- AcAgOTe (#129): r2SCAN meta-GGA direction-averaged hole mass mh (harmonic mean) 0.400 m_e
- Cs3NaAu2AsP (Pm): r2SCAN meta-GGA direction-averaged hole mass mh (harmonic mean) 0.734 m_e
- CdLa2PbO6 (#146): DFT (PBEsol) (remark: doubtful) direction-averaged hole mass mh (harmonic mean) 2.187 m_e
- ordered In0.25Al0.75As0.5Sb0.5 (#160): AM05 direction-averaged hole mass mh (harmonic mean) 0.140 m_e, Hill shear modulus 30.50 GPa, isotropic Young's modulus in the Voigt–Reuss–Hill (VRH) scheme 77.39 GPa, C11 101.5 GPa, C12 35.00 GPa
- Ba2MgO3 (Immm): BEEF-vdW (remark: doubtful) direction-averaged hole mass mh (harmonic mean) 1.542 m_e
- Be2Zn3CdS4Te2 (P1): DFT-LDA (remark: doubtful) direction-averaged hole mass mh (harmonic mean) 0.493 m_e
- BiVO4 (#12): r2SCAN meta-GGA direction-averaged hole mass mh (harmonic mean) 2.024 m_e
- Na2KPS4 (#121): r2SCAN meta-GGA direction-averaged hole mass mh (harmonic mean) 1.499 m_e
- AuAgF6 (#149): r2SCAN+SOC (remark: doubtful) direction-averaged hole mass mh (harmonic mean) 1.555 m_e
- Mo4Sn3PbO16 (#146): r2SCAN meta-GGA direction-averaged hole mass mh (harmonic mean) 2.613 m_e, highest Γ-point phonon frequency of the simulation cell 934.6 cm⁻¹, mixing energy relative to MoSnO4 and MoPbO4 in the P213 structure -0.655 meV/atom
- Bi3SbS4F4 (#6): rVV10 (remark: doubtful) direction-averaged hole mass mh (harmonic mean) 1.534 m_e
- CaAcGaO4 (#107): r2SCAN+D3(BJ) (remark: doubtful) direction-averaged hole mass mh (harmonic mean) 1.204 m_e
- ScTlSSe (#187): r2SCAN meta-GGA direction-averaged hole mass mh (harmonic mean) 0.313 m_e
- BeZn5S4Se2 (#156): DFT (PBEsol) direction-averaged hole mass mh (harmonic mean) 0.411 m_e, Hill shear modulus 35.19 GPa, isotropic Young's modulus in the Voigt–Reuss–Hill (VRH) scheme 91.44 GPa, C11 124.8 GPa, C12 56.06 GPa
- Mg2CdSe2Te (#36): r2SCAN+D3(BJ) direction-averaged hole mass mh (harmonic mean) 0.556 m_e
- KAsS2 (#164): SCAN direction-averaged hole mass mh (harmonic mean) 0.936 m_e
- Co2AsPO8 (#2): DFT-LDA (remark: doubtful) direction-averaged hole mass mh (harmonic mean) 3.991 m_e
- CsNa2LaI6 (#146): r2SCAN+D3(BJ) (remark: doubtful) direction-averaged hole mass mh (harmonic mean) 1.856 m_e
- MgCdHgS3 (P-4m2): DFT (PBEsol) direction-averaged hole mass mh (harmonic mean) 0.372 m_e, Hill shear modulus 17.01 GPa, isotropic Young's modulus in the Voigt–Reuss–Hill (VRH) scheme 46.58 GPa, C11 89.78 GPa, C12 38.27 GPa
- AgSc2AsSe2 (#119): DFT-LDA direction-averaged hole mass mh (harmonic mean) 0.816 m_e, Hill shear modulus 6.26 GPa, isotropic Young's modulus in the Voigt–Reuss–Hill (VRH) scheme 18.17 GPa, C11 80.13 GPa, C12 58.77 GPa
- MgLu2GeO6 (#148): AM05 direction-averaged hole mass mh (harmonic mean) 1.973 m_e
- ordered LiTa0.5Nb0.5O2 (#164), 2/2 superlattice: r2SCAN meta-GGA direction-averaged hole mass mh (harmonic mean) 0.850 m_e
- AgScGeO4 (#82): r2SCAN meta-GGA direction-averaged hole mass mh (harmonic mean) 4.364 m_e
- Ra3SrSe4 (#65): TASK (remark: doubtful) direction-averaged hole mass mh (harmonic mean) 0.627 m_e